{"compound": "NaSbSeTe(11-20)", "space_group": "R3m", "system": "film thickness 6.3 Å", "method": "PBE+D3(BJ)", "theoretical band gap [eV]": 0.63}
{"compound": "NbMoWS6", "space_group": "P1", "system": "sheet, 2 layers", "method": "PBE+D3(BJ)", "nearest-neighbor distance averaged over all atoms [angstrom]": 2.411, "vertical distance between the top and bottom atoms [angstrom]": 9.024, "average interlayer distance d [angstrom]": 5.902}
{"compound": "ZnTe", "space_group": "F-43m", "system": "(110) surface, 10.9 Å film", "observed": "surface energy = 0.56 J/m² ((110) face, fracture energy, fracture experiments)", "method": "PBE+D3(BJ)", "remark": "doubtful: it includes the strain energy of another functional's geometry", "surface energy [J/m²]": 0.45}
{"compound": "La2YLuO6", "space_group": "P3m1", "system": "neutral V_O defect (next to 3 La and 1 Y), 30-atom cell, μi = μi(pure element)", "method": "r²SCAN", "remark": "doubtful: it includes the strain energy of another functional's geometry", "formation energy [eV]": 7.04}
{"compound": "tungsten silicide", "system": "slab model of the (110) surface, ~9 Å thick, outermost W replaced by Nb", "method": "PBEsol", "vacuum work function [eV]": 3.80}
{"compound": "Rh", "space_group": "Fm-3m", "system": "(111) surface, 15.3 Å film", "observed": "work function = 5.2 eV (single crystal, (111) face)", "method": "PBE", "vacuum work function [eV]": 5.14}
{"compound": "ordered Sc0.5Al0.5N(11-20)", "space_group": "R-3m", "system": "film thickness 9.2 Å", "method": "WC", "remark": "doubtful: it includes the strain energy of another functional's geometry", "surface energy [J/m²]": 2.76}
{"compound": "Si7Ge", "space_group": "P-43m", "method": "PBEsol0", "remark": "doubtful: it includes the strain energy of another functional's geometry", "enthalpy of mixing ΔH_mix with respect to pure Fd-3m silicon and Fd-3m germanium [meV per atom]": 5.894}